DFT results

monoclinic HfZrTaTe2Se4 in Cm, monoclinic was studied in PET-OMat-S (machine-learned potential) (remark: doubtful: it includes the strain energy of another functional's geometry), where its formation energy referenced to the Cm phases of HfZrTaTe6 and HfZrTaSe6 equals 6.453 meV/atom.